Computed values

Q: What does r2SCAN give for ZrMgN2 (Pnma)?
A: The Zr 4d orbital occupancy per atom is 2.1, the Zr 4d-band center vs. VBM (occupied states) is -3.02 eV, the N 2p orbital occupancy per atom is 4.5 and the N 2p-band center vs. VBM (occupied states) is -2.41 eV.

Task: estimate the r2SCAN result for Ga2Ir4La3 (C2/m).
Answer: La 5d orbital occupancy per atom 2.1, barycentre of the filled part of the La 5d band referenced to the Fermi energy -2.58 eV, La 4f orbital occupancy per atom 0.2, barycentre of the filled part of the La 4f band referenced to the Fermi energy -1.85 eV, Ir 5d orbital occupancy per atom 8.0 and barycentre of the filled part of the Ir 5d band referenced to the Fermi energy -2.49 eV